* otherwise H-covered Si(001)-2×1, reaction GeH3C4H9(g) → GeH2C4H9* + H* (dissociative adsorption) at the two atoms of one dimer (bare Si and bare Si), 2.36 nm² cell: RPBE//r2SCAN+rVV10 (remark: not checked against measurements) E_ads before reaction (negative = bound) 0.05 eV, ΔE_rxn (separated reactants → product) -1.76 eV